Crystal, System, Method, Result
transition state of the gas-phase ligand exchange Ir(acac)(cod) + AlCl3 → Ir(cod)Cl + Al(acac)Cl2, "singlet path, step 1 of 2; acac: acetylacetonate, cod: 1,5-cyclooctadiene", ωB97X-D3(BJ), Al–O separation for the bond created by the reaction 2.20 Å; Mayer bond order of the Al–O bond formed in the reaction 0.37
transition structure of aqueous Al-O bond scission by water in the AlCl₂(H₂O)-OAl(OH)₂(H₂O) cluster representing Al₂O₃, "3 further explicit waters, in pure water, hydrolysis; at this point: Al-O breaks", B3LYP-D4/C-PCM, Al-O bond distance (bond to the leaving group) 2.935 Å; magnitude of the imaginary frequency ν‡ 57 cm-1